Calculated properties

With DFT-PBEsol, we obtain for Be1 Cd1 S1 Se1 (Pmn2₁, #31) an incompressibility of 68 GPa. With DFT-r2SCAN, we obtain for LiScSTe (Cc) a CBM effective mass of 1.19 mₑ. With DFT-HSE06, we obtain for Cu2HgGeS2Te2 (Fmm2) (+1.6% biaxial strain in the (010) plane) (remark: doubtful) a calculated direct band gap of 0.607 eV. Calculations on Ta2Nb2CN (P3m1) (+2% biaxial strain in the (0001) plane) with DFT-PBEsol yield a near-Fermi-level density of states (DOS, window half-width ≈ 0.2 eV) of 0.390 states/eV per atom, an energy difference ΔE with respect to the unstrained lattice of 16.22 meV atom⁻¹ and a mean in-plane stress σ_∥ (positive = tensile) of 9.337 GPa. With DFT-PBEsol, we obtain for Mo1 N4 Ti3 (P-6m2, #187) a C33 of 828.0 GPa, a C44 of 173.0 GPa, an isotropic Poisson ratio (VRH) of 0.242, a longitudinal wave velocity of the polycrystalline aggregate of 9.331 km s⁻¹, a transverse elastic wave velocity in the polycrystal of 5.442 km s⁻¹ and a θ_D from elastic constants of 846.9 K. With DFT-PBEsol, we obtain for ordered Cd₀.₅Zn₀.₅GeO₂ (Pm, #6) a CBM effective mass of 0.57 mₑ. With TM, we obtain for ordered Sn₀.₅Ge₀.₂₅Si₀.₂₅ (P-6m2, #187) a ΔH_f of 0.08 eV atom⁻¹. Calculations on ordered Cd₀.₅Mg₀.₅S₀.₂₅Se₀.₇₅ (P3m1, #156) with DFT-HSE06 (remark: doubtful: it includes the strain energy of another functional's geometry) yield a ΔH_f of -1.09 eV atom⁻¹. Calculations on Ni3 Si1 (Pm-3m, #221) (+2% uniaxial strain along [110], other dimensions held) with PET-OMAD-S (machine-learned potential) yield a lowest optical-branch frequency at the BZ center (negative for an imaginary mode) of 191.3 cm^-1. Calculations on Y2OSeF2 (R-3m) with DFT-PBEsol yield a lowest optical-branch frequency at the BZ center (negative for an imaginary mode) of 70.51 cm^-1, a mean electronic dielectric constant ε_∞ of 4.992, a static refractive index n(0) averaged over directions of 2.234 and a Δn (n_e − n_o) of -0.083. Measurements on O4 Pb3 (P42/mbc) find a band gap of 2.1 eV (n-type). Calculations on O4 Pb3 (P2₁/c, #14) with DFT-HSE06 yield a calculated E_gap of 2.72 eV. With r2SCAN-L, we obtain for ordered Hf₀.₂₅Zr₀.₇₅C (Cmmm, #65) a mean atomic volume of 12.9 A^3/atom.